Calculated properties

Q: What does rev-vdW-DF2 give for Cl substituting for S (site 3 of 4) in InGa3S4 (space group P3m1) (1 in 16) (remark: doubtful: the moment doesn't fit the electron count, so bands are partly filled on this k-mesh)?
A: The calculated widest gap near the Fermi level is 0.571 eV and the calculated gap between filled and empty levels is 0.000 eV.

Q: What does PBE give for the Hf_{Sc} defect (site 1 of 2) in InN4Sc2Y (space group I-4m2) (1-in-8 replacement) (remark: doubtful)?
A: The substitution energy is 0.07 eV.

Q: What does PBE give for Nb2W3 (space group Fmmm)?
A: The density of states within about 0.2 eV of the Fermi level is 0.525 states/eV per atom, the shear modulus (Hill average) is 102.3 GPa, the Young's modulus (Hill average) is 269.5 GPa, the Poisson's ratio (Hill average) is 0.318, the longitudinal speed of sound in a polycrystal is 5.122 km/s and the transverse speed of sound in a polycrystal is 2.648 km/s.

Q: What does PBEsol give for the Ge_{Si} defect in AsNbSi (space group P4/nmm) (1-in-8 replacement)?
A: The density of states within about 0.4 eV of the Fermi level is 0.241 states/eV per atom.

Task: estimate the PBEsol result for AsIn3PSb (space group P3m1).
Answer: volume 29.3 Å³/atom

Task: estimate the r²SCAN result for a (11-20) surface slab of In2PSb (around 8 Å in thickness, indices relative to the ordered structure's axes).
Answer: work function 4.63 eV

Task: estimate the PBE result for a 2D form of CdMgO4Sn2 (remark: doubtful).
Answer: electron affinity 3.49 eV

Q: What does r²SCAN give for the (110) face of 3C-AlN (9.3 Å slab)?
A: The electron affinity is 2.75 eV.
Experiment gives AlN (phase not stated) an electron affinity of 1.9 eV (clean surface, approximate).